DFT results

RPBE//rev-vdW-DF2 gives the elementary step cyclo[CH(SiI₃)CHCHCHCH]_ads → cyclo[CH(SiI₂)CHCHCHCH]_ads + I_ads at the Si-terminated TaSi₂(101̄2) surface (remark: not checked against measurements; the surface itself rearranges) a reaction energy (each species adsorbed separately) of -0.80 eV. scalar-relativistic ωB97M-V gives an isolated neutral Ag–Pb atom pair (lowest-lying state found, measured from the free-atom dissociation limit) (remark: not checked against measurements) an interaction energy (0.9 Å apart) of 515.5 eV, an interaction energy (1 Å apart) of 328.5 eV and an interaction energy (1.1 Å apart) of 214.0 eV. ωB97M-V/SMD//B3LYP-D4 predicts that the second transition state in the aqueous cleavage of the Ge-Si bond of Ge(OSiH3)3-SiH3 (a cluster model of SiGe under its native oxide) by F⁻ (3 further explicit waters, etchant at 1 mol/L, associative path; at this point: Ge-O forms, Ge-Si breaks and H transfer) has a Ge-Si Wiberg bond order (bond to the leaving group) of 0.12, an intrinsic atomic orbital charge on the central Ge of 1.72 e, an intrinsic atomic orbital charge on the leaving Si of -0.23 e and a Ge-O Wiberg bond order (forming bond) of 0.44. harmonic transition-state theory on rev-vdW-DF2 gives the surface step Al(CH₃)₃* + ScI₃* → Al(CH₃)₃I* + ScI₂* on the Al/Sc-terminated (111) face of Al₃Sc (remark: this method missed its lab check on barriers; an adsorbate has partly split; the saddle is only one stage's, and another may be higher; a lower minimum than the products' lies just after the saddle; DFT didn't follow the whole path) a log10 of the backward rate constant in s⁻¹ (300 °C, per site at unit coverages) of 13.1. r2SCAN+rVV10//rev-vdW-DF2 predicts that PF3 adsorbed on Al-terminated RuAl(100) precovered with 7.4 Al per nm² (1.07 nm² cell) (remark: the same calculation in rev-vdW-DF2 missed its lab check on clean surfaces) has an adsorption energy (negative if bound) of -0.79 eV. r2SCAN+rVV10 predicts that an As atom (bonded to 3 H, and to Ir of the surface) of intact adsorbed AsH3 on Ir(111)-(2×2)-O (θ = 1/4, fcc sites) (coverage = 0.98/nm2) has a bond length As-H of 1.50 Å, a bond length As-Ir (to the surface) of 2.38 Å and a height above the adsorbate-free surface's top heavy atom of 1.2 Å. rev-vdW-DF2 predicts that Ni(CH₃C(O)CHC(CH₂)O) adspecies on the (111) surface of Ni/Si-terminated NiSi (remark: this method missed its lab check) has a formation energy (against Ni(s), CH4(g), H2O(g) and H2(g)) of 3.52 eV. r2SCAN+rVV10 on rescaled r2SCAN geometries gives the S–vacancy complex in Mo (Im3̄m) (exposed to S₂ gas at 1 bar, equilibrium vacancy population, compound formation suppressed) (remark: not checked against measurements) a log10 of the solubility in S atoms per host atom (100 °C) of -11.6, a log10 of the solubility in S atoms per host atom (400 °C) of -7.9 and a log10 of the solubility in S atoms per host atom (800 °C) of -6.1. ωB97M-V/SMD//B3LYP-D4 with no outer waters predicts that aqueous [SiO2F(OH)]²⁻ (tetrahedral, singlet) has a HOMO energy of -8.756 eV, a LUMO energy (may be a diffuse state) of 0.951 eV, a continuum solvation energy of -1006.4 kJ/mol and a dipole moment (about the center of mass) of 6.47 D. ωB97M-V/SMD//B3LYP-D4 gives the solution-phase oxidation by HO₂⁻ of the Si–Si linkage in Si(SiH₃)₂(OH)–SiH₃ (a cluster mimicking silicon, with water as solvent) (stepwise oxidation mechanism, 4 additional explicit waters, etchant concentration 1 mol/L) (remark: this method missed its lab check) a Gibbs energy of the reactant complex relative to the separated reactants (25 °C) of -14.0 kJ/mol, a Gibbs energy of the first transition state relative to the separated reactants (Si-O forms, 25 °C) of 19.2 kJ/mol, a Gibbs energy of the intermediate relative to the separated reactants (adduct, 25 °C) of -3.4 kJ/mol, a Gibbs energy of the second transition state relative to the separated reactants (Si-O forms, Si-Si breaks, O-O breaks and H transfer, 25 °C) of 20.8 kJ/mol and a Gibbs energy of the product complex relative to the separated reactants (25 °C) of -533.7 kJ/mol. scalar-relativistic PBE0 gives an isolated pair of neutral Cl and Pb atoms (lowest electronic state found, relative to the separate atoms) (remark: not checked against measurements; lacks spin-orbit coupling, which matters here) an interaction energy (1 Å apart) of 166.6 eV, an interaction energy (1.1 Å apart) of 110.3 eV, an interaction energy (1.2 Å apart) of 73.71 eV, an interaction energy (1.3 Å apart) of 49.03 eV, an interaction energy (1.4 Å apart) of 32.04 eV and an interaction energy (1.5 Å apart) of 20.27 eV. DD-r2SCAN predicts that Mg at the Hf position in ordered Hf₀.₅Zr₀.₅O₂ (Pc) (spin state with total moment 1 μB for defect charge -1 and 0 μB for defect charge -2) (remark: one charge is never the lowest (negative U); from an extrapolated curve; such values missed their lab check) has a relaxation energy (charge -1, from the geometry of charge -2) of 1.36 eV and a Huang Rhys factor (charge -1, from the geometry of charge -2) of 36. ωB97M-V//ωB97X-D3(BJ) predicts that the gas-phase dissociative electron attachment e⁻ + GeMe2(OMe) → GeMe(OMe)⁻ + CH3 (remark: not checked against measurements) has a thermochemical threshold energy at 0 K of 1.16 eV. r2SCAN ΔSCF on r2SCAN+rVV10 geometries gives a Cl atom (bonded to 3 Ru of the surface) of reacted SiH2Cl2 (split into ClHSi (on O and Ru), H (on Ru) and Cl (on Ru)) on (2×2)-O/Ru(0001) (0.25 ML, hcp hollow) (coverage = 0.99/nm2) (remark: its lab check passed, but had no case like this; other products may be lower) a core-level Cl 2p3/2 binding energy (from the Fermi level, calibrated to one measured line) of 198.53 eV. r2SCAN gives H_i in amorphous InGaZnO₄ with a low mass density of 4.75 g/cm³ (charge -1, hydroxyl O bonded to Zn at 2.00 Å and In at 2.33 and 2.48 Å, next O at 2.5 Å from H) (remark: a learned potential made the glass; this method's wavenumbers just missed their lab check) a harmonic O-H stretch wavenumber of 3675 cm-1, a O-H bond length of 0.971 Å and a Bader charge of H of 0.58 e. r2SCAN + a Boltzmann size-effect model predicts that PtIn₂ (Fm3̄m) (monocrystalline with (111) top facet, current flow along [101̄], zero surface specularity) (remark: not checked against measurements; its bulk resistivity comes from a calculation that missed its lab check) has a square-wire resistivity at 295 K (5 nm wide) of 26.4 μΩ cm, a square-wire resistivity at 295 K (10 nm wide) of 15.8 μΩ cm and a square-wire resistivity at 295 K (20 nm wide) of 10.5 μΩ cm.